Crystal & Space group & Case & Theory & Remark & Result \\
\hline
LaNbO3 & Pbca & - & r2SCAN & - & volume 14.2 Å³ per atom \\
Sn$_{3}$Se$_{7}$ & P1, #1 & - & r²SCAN+rVV10 & without spin-orbit coupling & theoretical band gap 0.08 eV \\
Bi$_{2}$IrO$_{7}$ & P$\bar{1}$, triclinic & - & r²SCAN+rVV10 & - & largest atomic moment 0.75 μB; magnetisation 0.00 T; size of the spin polarisation at Fermi level 0.00 % \\
Ni$_{8}$Mn$_{7}$TaAs$_{8}$ & Pmm2, #25 & - & r2SCAN & - & bulk modulus 133 GPa \\
ReHfPb$_{2}$O$_{6}$ & C2/m, #12 & (11$\bar{1}$) facet & r2SCAN & - & surface energy 0.96 J/m² \\
Ag$_{4}$P$_{3}$ & C2/m, #12 & - & r²SCAN+rVV10 & - & density 6.88 g/cm³; energy above competing phases 46 meV/atom; cohesive energy 3.31 eV/atom; states at Fermi level 0.15 per eV per atom \\
Zr$_{9}$C$_{8}$Sb$_{2}$ & P$\bar{6}$m2, #187 & - & r2SCAN & - & formation energy -0.91 eV per atom \\
NbLa$_{2}$Ba$_{2}$As$_{5}$ & P$\bar{1}$, #2 & - & r2SCAN & - & density 5.24 g/cm³; energy above competing phases 239 meV/atom; cohesive energy 4.45 eV/atom \\
Ca$_{2}$BO$_{3}$F & Pnma, #62 & - & r2SCAN & - & volume 12.8 Å³ per atom \\
Al$_{2}$Fe$_{2}$Mn$_{6}$Nb$_{2}$TaZr$_{2}$ & I$\bar{4}$, #82 & (310) facet & r2SCAN & - & surface energy 2.30 J/m² \\
MgTa2Mn & Fm-3m & no spin & r2SCAN & - & density 11.56 g/cm³; cohesive energy 4.79 eV/atom; states at Fermi level 0.908 per eV per atom \\
Os$_{2}$IrO$_{6}$ & P4$_{2}$/mnm, #136 & - & PBEsol & - & net magnetic moment 0.00 μB per atom \\
OsSbSe & P21/c & - & r²SCAN+rVV10 & - & formation energy -0.25 eV per atom \\
BiNi$_{2}$Mn & Pmna, #53 & - & r²SCAN+rVV10 & - & net magnetic moment 0.59 μB per atom \\
LiK$_{2}$RbGe$_{3}$Si & Pmn2$_{1}$, #31 & - & r2SCAN & - & net magnetic moment 0.00 μB per atom \\
BaLa4Si3O13 & P63 & - & r2SCAN & - & shear modulus 54 GPa; Young's modulus 140 GPa \\
Nb$_{3}$SbS$_{6}$ & Amm2, #38 & - & r²SCAN+rVV10 & - & volume 21.3 Å³ per atom \\
Zn$_{6}$SbAs$_{3}$ & Ia$\bar{3}$, #206 & - & HSE06+D3 & - & net magnetic moment 0.00 μB per atom \\
RhCd$_{3}$O$_{6}$ & R$\bar{3}$, #148 & - & r2SCAN & - & volume 13.2 Å³ per atom \\
wurtzite MgO & P63mc & - & r2SCAN & - & net magnetic moment 0.00 μB per atom \\
SrI2 & Fm-3m & - & r2SCAN & - & theoretical band gap 3.60 eV \\
Ag$_{3}$Pt$_{3}$C$_{4}$ & P$\bar{3}$, #147 & no spin & r2SCAN & - & density 13.14 g/cm³; cohesive energy 5.46 eV/atom; states at Fermi level 0.269 per eV per atom \\
Y$_{3}$BO$_{3}$N$_{2}$ & P$\bar{6}$m2, #187 & - & HSE06 & - & theoretical band gap 3.82 eV \\
BiHgLi & Pnma, #62 & - & r²SCAN+D4 & - & density 8.73 g/cm³; energy above competing phases 37 meV/atom; states at Fermi level 0.06 per eV per atom \\
BeMg$_{4}$Si$_{5}$F$_{30}$ & P1, #1 & - & G0W0 with the Bethe-Salpeter equation (from r²SCAN) & - & theoretical optical gap by G0W0 and the Bethe-Salpeter equation 12.00 eV; theoretical binding energy of the exciton that the optical gap counts 1.57 eV \\
Be4Ni3Al5O16 & P1 & - & HSE06 & - & theoretical least direct gap 2.18 eV; density 4.34 g/cm³; energy above competing phases 48 meV/atom \\
Co$_{5}$La$_{6}$GeC$_{5}$ & Pmmm, #47 & - & r2SCAN & - & density 6.61 g/cm³; energy above competing phases 50 meV/atom; cohesive energy 5.53 eV/atom; states at Fermi level 0.38 per eV per atom \\
Bi3ScMo2O12 & C2/c & (100) surface & r2SCAN & - & surface energy 0.51 J/m² \\
HfSc$_{2}$Si & P4$_{2}$/n, #86 & - & r2SCAN & - & density 5.92 g/cm³; energy above competing phases 84 meV/atom; cohesive energy 5.25 eV/atom; states at Fermi level 0.85 per eV per atom \\
PdGeS$_{3}$ & Pnnm, #58 & - & rev-vdW-DF2 & - & net magnetic moment 0.00 μB per atom \\
Cu$_{3}$SiO$_{4}$ & I$\bar{4}$2m, #121 & - & G0W0 from HSE06 & - & least direct gap within one spin by G0W0 from HSE06 1.48 eV; splitting of the conduction edge between the spins by G0W0 from HSE06 0.00 eV; band gap by G0W0 from HSE06 1.44 eV; splitting of the valence edge between the spins by G0W0 from HSE06 0.00 eV \\
Zn3Fe2SiS8 & P21 & - & HSE06 & - & theoretical band gap 2.16 eV \\